compound  space group  case  method  remark  E_form [eV]
Ru7CoAl8  Cmmm  neutral vacancy on the Al sublattice (VAl) (next to 8 Ru), relative to the pure elements, supercell of 32 atoms  r2SCAN  -  4.72
Li2PbSnS2Se2  C2  neutral S vacancy, 32-atom cell, from the pure elements  PBEsol  -  1.38
Sn4Ge4SSe7  Pm  neutral vacancy on the Sn sublattice (VSn) (site 3 of 3), relative to the pure elements, supercell of 32 atoms  rev-vdW-DF2  doubtful: it includes the strain energy of another functional's geometry  1.96
Pb4SnTe5  Immm  neutral Cu interstitial (Cu_i), relative to the pure elements, supercell of 30 atoms  PET-MAD-S 1.6 (machine-learned potential)  -  1.04
Hf6GeAs2  P31m  neutral O interstitial (O_i), relative to the pure elements, supercell of 27 atoms  PBEsol  -  -3.72
Mg3Cd3S5Te  Cm  neutral vacancy on the S sublattice (VS) (site 5 of 5), relative to the pure elements, supercell of 36 atoms  r²SCAN+rVV10  -  3.83
Li2NiO6I  R3  neutral vacancy on the Li sublattice (VLi) (6-fold site), relative to the pure elements, supercell of 40 atoms  PBEsol  -  4.34
CuHg2GaTe4  I-4  neutral vacancy on the Te sublattice (VTe), relative to the pure elements, supercell of 32 atoms  r²SCAN+SOC  doubtful: it includes the strain energy of another functional's geometry  1.90
NaHF2  Pnnm  neutral vacancy on the H sublattice (VH), relative to the pure elements, supercell of 32 atoms  LDA  doubtful: it includes the strain energy of another functional's geometry  4.35
Zr3PtNiAuZn3  P3  neutral Au-on-Zn antisite (AuZn), relative to the pure elements, supercell of 27 atoms  HSE06  doubtful: it includes the strain energy of another functional's geometry  0.00
Ga7P3As4  Imm2  neutral vacancy on the As sublattice (VAs) (site 1 of 4), relative to the pure elements, supercell of 28 atoms  LDA  doubtful: it includes the strain energy of another functional's geometry  3.30
Zr2Ta2AlC3  P3m1  neutral Ta-on-Zr antisite (TaZr) (site 2 of 4), relative to the pure elements, supercell of 48 atoms  PET-OMAD-S (machine-learned potential)  -  0.26